Calculated properties

InPd₃ [Pm-3m, #221], substitutional niobium impurity at the indium site (Nb_In), 1 in 8
functional: PBEsol
remark: doubtful
substitution energy: -1.0 eV

Mo₂V₂Ge₃Si₅ [Amm2, #38]
functional: LDA
density of states within about 0.4 eV of the Fermi level: 0.363 states/eV per atom

BaAg2Al [P63/mmc], (10-10) surface, 11.9 Å film
functional: HSE03+SOC
work function: 2.8 eV

Y2Se3S [P1]
functional: HSE06
volume: 26 Å³/atom